DFT results

wurtzite gallium nitride (P6$_3$mc), Ti$_{i}$, charge +2, spin 1, about C3v symmetry, nucleus: Ga with 4 N at 1.82 to 2.12 Å and 1 Ti at 2.34 Å, 2.34 Å from the atom with the most spin, mean of 3 alike; DD-PBE0 on HSE06 geometries (remark: the isotropic part lacks core polarization); isotropic ⁶⁹Ga hyperfine coupling a 40.6 MHz; axial ⁶⁹Ga hyperfine coupling b (A∥ = a + 2b) 8.03 MHz
β-gallium oxide, W$_{Ga}$, charge +2, spin 1/2, on the Ga site with 6 O at a mean 2.00 Å, about Cs symmetry, nucleus: Ga with 4 O at 1.82 to 1.91 Å, 3.51 Å from the atom with the most spin, mean of 2 alike; DD-PBE0 on HSE06 geometries (remark: the isotropic part lacks core polarization); isotropic ⁶⁹Ga hyperfine coupling a 14.3 MHz; axial ⁶⁹Ga hyperfine coupling b (A∥ = a + 2b) 0.92 MHz
zinc blende gallium arsenide (F-43m), V$_{Ga}$, charge 0, spin 3/2, about C3v symmetry, nucleus: Ga with 4 As at 2.45 to 2.47 Å, 2.46 Å from the atom with the most spin, mean of 3 alike; PBEsol on HSE06 geometries (remark: not a gapped ground state in this method; the isotropic part lacks core polarization); isotropic ⁶⁹Ga hyperfine coupling a -5.75 MHz; axial ⁶⁹Ga hyperfine coupling b (A∥ = a + 2b) 1.96 MHz
diamond cubic silicon, Ga$_{Si}$–V$_{Si}$ complex, charge 0, spin 1/2, about Cs symmetry, nucleus: Ga with 3 Si at 2.37 to 2.38 Å, part of the defect, 4.06 Å from the atom with the most spin; DD-PBE0 on HSE06 geometries (remark: rough, as it's sensitive to the k-mesh; the isotropic part lacks core polarization); isotropic ⁶⁹Ga hyperfine coupling a -5.63 MHz; axial ⁶⁹Ga hyperfine coupling b (A∥ = a + 2b) 3.56 MHz
InGaZnO4 (P2/m), interstitial F, Ga and Zn ordered in rows, charge +2, spin 3/2, about Cs symmetry, nucleus: Ga with 5 O at 1.89 to 2.10 Å, 1.9 Å from the atom with the most spin; DD-PBE0 on HSE06 geometries (remark: the isotropic part lacks core polarization); isotropic ⁶⁹Ga hyperfine coupling a -35.1 MHz; axial ⁶⁹Ga hyperfine coupling b (A∥ = a + 2b) -0.94 MHz
zinc-blende GaP (F-43m), vacancy of Ga next to a vacancy of P, charge +1, spin 1/2, about Cs symmetry, nucleus: Ga with 4 P at 2.34 to 2.38 Å, 2.35 Å from the atom with the most spin, mean of 2 alike; PBEsol on HSE06 geometries (remark: the isotropic part lacks core polarization); isotropic ⁶⁹Ga hyperfine coupling a -21.0 MHz; axial ⁶⁹Ga hyperfine coupling b (A∥ = a + 2b) 4.08 MHz